* gaseous SF2, name: sulfur difluoride: PBE0-D3(BJ)//ωB97X-D3(BJ) adiabatic ionization energy (AIE) 9.88 eV
* gaseous MoO2ClI, name: chloroiododioxomolybdenum: B2GP-PLYP-D3(BJ)//ωB97X-D3(BJ) (remark: not checked against measurements; includes a large, rough spin-orbit shift) adiabatic ionization energy (AIE) 10.03 eV